{"compound": "tetragonal Al2GeTe", "space_group": "I-42d", "method": "DFT-r2SCAN", "lowest optical-branch frequency at the BZ center (negative for an imaginary mode) [cm^-1]": 77.83, "directionally averaged lattice thermal conductivity κ_L at 300 K [W m⁻¹ K⁻¹]": 22.62, "phonon thermal conductivity κ_ph in the plane normal to c at 300 K [W m⁻¹ K⁻¹]": 22.80, "κ_L along the c axis at 300 K [W m⁻¹ K⁻¹]": 22.24, "average lattice thermal conductivity of the isotopically pure crystal at 300 K [W m⁻¹ K⁻¹]": 23.86}
{"compound": "Sc2Cl2I3Br", "space_group": "P1", "method": "DFT (LDA)", "E_mix (ref. ScClI2 and ScClBr2, both C2/m) [meV per atom]": 2.229}
{"compound": "tetragonal WZnAl2", "space_group": "I-4m2", "system": "+1% biaxial strain parallel to (001)", "method": "SOGGA", "remark": "without LO-TO splitting", "highest-frequency Γ mode without LO–TO splitting [cm^-1]": 353}
{"compound": "monoclinic TiTeS", "space_group": "Cm", "method": "rVV10", "density ρ [g/cm3]": 4.708, "average nearest-neighbor distance ⟨d_NN⟩ [Å]": 2.560, "unit-cell parameter a [Å]": 6.155, "unit-cell edge length b [Å]": 10.62, "unit-cell edge length c [Å]": 6.822, "cell angle beta (conventional cell) [deg]": 100.1}